{"compound": "Sc₂Pd₂Ag", "space_group": "P4/mbm", "method": "r²SCAN", "scandium electric field gradient (Vzz) [×10²¹ V/m²]": 2.36, "EFG asymmetry parameter η at the Sc site": 0.19, "abs(CQ) for Sc [MHz]": 12.5, "highest zero-field quadrupole resonance frequency of the Sc nuclei [MHz]": 2.68, "palladium electric field gradient (Vzz) [×10²¹ V/m²]": 7.42, "EFG asymmetry parameter η at the Pd site": 0.48}
{"compound": "ZrNbSnC", "space_group": "P-3m1", "method": "r²SCAN", "zirconium electric field gradient (Vzz) [×10²¹ V/m²]": 3.87, "EFG asymmetry parameter η at the Zr site": 0.00, "abs(CQ) for Zr [MHz]": 16.5, "highest zero-field quadrupole resonance frequency of the Zr nuclei [MHz]": 4.94, "niobium electric field gradient (Vzz) [×10²¹ V/m²]": 0.86, "EFG asymmetry parameter η at the Nb site": 0.00}